* In2Al8P5Sb2As3 in #8: r2SCAN meta-GGA heat of formation -0.51 eV atom⁻¹
* SrCaTi2O6 in #225: DFT-LDA V/N 11.3 Å3/atom